* ordered Si0.3Ge0.7 in R3m, (0001)-plane biaxial strain: +2%: DFT-PBEsol (remark: without LO-TO splitting) highest zone-center phonon 442 cm-1
* ScAlSi2O7 in C2: DFT (r2SCAN) (remark: without LO-TO splitting) highest zone-center phonon 1103 cm-1
* SrTaP2O8 in C2/m, (001)-plane biaxial strain: +2%: DFT-PBEsol (remark: without LO-TO splitting) highest zone-center phonon 1173 cm-1
* AlB4N3P2 in R3m: DFT (r2SCAN) (remark: without LO-TO splitting) highest zone-center phonon 1116 cm-1
* Cd4MgHgSe5Te in Cm: DFT-PBEsol (remark: without LO-TO splitting) highest zone-center phonon 280 cm-1
* CsCl-type IrAl, uniaxially strained by -0.75% along [001]: hybrid DFT (HSE06) (remark: without LO-TO splitting) highest zone-center phonon 295 cm-1
* HfTi4Mn in C2/m: MACE-MPA-0 (machine-learned potential) (remark: without LO-TO splitting) highest zone-center phonon 221 cm-1
* InGa3NP2As in Pmm2: DFT-PBEsol (remark: without LO-TO splitting) highest zone-center phonon 548 cm-1
* B2 MnPd in Pm-3m, (001)-plane biaxial strain: -1.2%: DFT-PBEsol (remark: not the ground state; without LO-TO splitting) highest zone-center phonon 214 cm-1
* NiAs-type SnCu, under +1.5% shear between [0001] and [11-20]: optB88-vdW (remark: without LO-TO splitting) highest zone-center phonon 193 cm-1
* HfV2S4Se2 in P-3m1, lattice fixed to that of TiV2S4Se2: rVV10 (remark: without LO-TO splitting) highest zone-center phonon 359 cm-1
* ε-Ag3Sn in Pmmn, +2% biaxial strain in the (001) plane: DFT (r2SCAN) (remark: without LO-TO splitting) highest zone-center phonon 140 cm-1
* TiTa2Nb3 in P4/mmm, uniaxially strained by +1.5% along [110]: DFT (r2SCAN) (remark: without LO-TO splitting) highest zone-center phonon 211 cm-1
* CoSn2 in Fm-3m, (001)-plane biaxial strain: +0.5%: DFT-PBEsol (remark: without LO-TO splitting) highest zone-center phonon 181 cm-1
* SrCaSb in I4/mmm: MACE-MPA-0+D3(BJ) (machine-learned potential) (remark: without LO-TO splitting) highest zone-center phonon 209 cm-1
* Na2BaSrAs2 in P-4m2: hybrid DFT (HSE06) (remark: without LO-TO splitting) highest zone-center phonon 179 cm-1
* Sn2PtS3Se3 in Cm, +2% biaxial strain in the (001) plane: rVV10 (remark: without LO-TO splitting) highest zone-center phonon 292 cm-1
* WC-type NbN in P-6m2, +2.4% shear strain between [11-20] and [0001]: DFT (r2SCAN) (remark: without LO-TO splitting) highest zone-center phonon 556 cm-1
* Ga2AlNP2 in I-4m2: DFT-PBEsol (remark: without LO-TO splitting) highest zone-center phonon 514 cm-1
* KGaGeS4 in I-4: DFT-PBEsol (remark: without LO-TO splitting) highest zone-center phonon 384 cm-1
* Y2CoRu3P4 in C222, (001)-plane biaxial strain: +2%: PET-OMat-S (machine-learned potential) (remark: without LO-TO splitting) highest zone-center phonon 382 cm-1
* ordered Si0.1Ge0.9 in I-4m2: DFT (LDA) (remark: without LO-TO splitting) highest zone-center phonon 401 cm-1
* ScZrCoZn in P4mm, under +4.5% shear between [001] and [100]: PET-OMat-S (machine-learned potential) (remark: without LO-TO splitting) highest zone-center phonon 234 cm-1
* CsNa2Bi in Pmmn: optB88-vdW (remark: without LO-TO splitting) highest zone-center phonon 179 cm-1
* YCu2Si2 in I4/mmm: DFT (r2SCAN) (remark: without LO-TO splitting) highest zone-center phonon 450 cm-1
* BaZnInSn in R3m: DFT-PBEsol (remark: without LO-TO splitting) highest zone-center phonon 152 cm-1
* RuAl5 in Pmmm: MACE-MPA-0 (machine-learned potential) (remark: without LO-TO splitting) highest zone-center phonon 394 cm-1
* BaMnGa2Ge in P4/mmm, (100)-plane biaxial strain: +2.4%: DFT-PBEsol (remark: without LO-TO splitting) highest zone-center phonon 332 cm-1
* TaNb2HfN4 in Pmm2: DFT-PBEsol (remark: without LO-TO splitting) highest zone-center phonon 574 cm-1
* CsMgAgS2 in Cmme, -1.5% biaxial strain in the (010) plane: HISS+SOC (remark: without LO-TO splitting) highest zone-center phonon 399 cm-1
* La2AsS in P4/mmm: DFT-PBEsol (remark: without LO-TO splitting) highest zone-center phonon 228 cm-1
* Cd2AsI in I-42d: HISS (remark: without LO-TO splitting) highest zone-center phonon 254 cm-1